Computed values

At the rev-vdW-DF2 level, Re interstitial within a freestanding 2H-MoS2 monolayer shows an equilibrium charge state at midgap of 0.00 e.

According to rev-vdW-DF2, NH3 on S's site in free-standing monolayer 2H-WS2 has an equilibrium charge state at midgap of 0.00 e.